First-principles data

the PW3 (101) surface (#121) (terminated by 2 P, with W beneath) was studied in r2SCAN, where its work function Φ equals 4.64 eV. The (11-21) surface of ZrNiGa (P-62m) (ending in NiGa over Zr) was studied in r2SCAN, where its work function Φ equals 4.38 eV. Within r2SCAN, the As2LaPd (010) surface (#63) (As-terminated, with La beneath) is found to have a work function Φ of 4.76 eV. the IrNiO4 (101) surface (#109) (O-terminated, with IrO2, O and Ir beneath) was studied in r2SCAN, where its work function Φ equals 6.12 eV. Within r2SCAN, the BPd3 (0001) surface (#182) (B-terminated, with 3 Pd beneath) is found to have a work function Φ of 4.88 eV. Within r2SCAN, the Au3Ba2 (001) surface (#63) (Au3Ba2-terminated, with Au3Ba2 beneath) is found to have a work function Φ of 2.69 eV. Within r2SCAN, the LaOSe2V (001) surface (#12) (terminated by a half-occupied layer of Se, with a half-occupied layer of V, a half-occupied layer of Se and LaSe beneath) is found to have a work function Φ of 5.40 eV. the Ag2CuF8Y (011) surface (#2) (F-terminated, with Cu beneath) was studied in r2SCAN, where its work function Φ equals 6.90 eV.